Simulation summary

Task: estimate the PBEsol on rescaled r2SCAN geometries result for Ar trapped at a vacancy of Ti in titanium monoaluminide (space group No. 123) (4 Ti and 8 Al around the argon atom) (remark: not checked against measurements; run without spin, though r2SCAN would give the crystal moments).
Answer: binding energy of interstitial Ar to the vacancy (positive if they attract, without zero-point energy) 3.88 eV and binding energy of interstitial Ar to the vacancy (positive if they attract, with zero-point energy from r2SCAN) 3.90 eV

Q: What does RPBE on rescaled r2SCAN geometries give for Ar trapped at a vacancy of Al in AuAl2 (space group Fm-3m) (Ar next to 4 Au and 6 Al) (remark: not checked against measurements)?
A: The binding energy of interstitial Ar to the vacancy (positive if they attract, without zero-point energy) is 2.41 eV and the binding energy of interstitial Ar to the vacancy (positive if they attract, with zero-point energy from r2SCAN) is 2.42 eV.

Q: What does RPBE on rescaled r2SCAN geometries give for Ar trapped at a vacancy of Si in CoSi2 (space group Fm-3m) (Ar next to 4 Co and 6 Si) (remark: not checked against measurements)?
A: The binding energy of interstitial Ar to the vacancy (positive if they attract, without zero-point energy) is 2.00 eV and the binding energy of interstitial Ar to the vacancy (positive if they attract, with zero-point energy from r2SCAN) is 2.00 eV.